Simulation summary

Formula; System; Functional; Remark; Segregation energy relative to a substitutional site in bulk NiAl (negative = favorable segregation) [eV]
Ru substituting for Al at the Σ9 (221)[1-10] symmetric tilt grain boundary in CsCl-type NiAl; solute on the Al site 1.4 Å away from the interface plane, boundary area of 0.74 nm² per solute atom; r²SCAN; "not checked against measurements; the solute relaxes over 1 Å off that site"; -0.33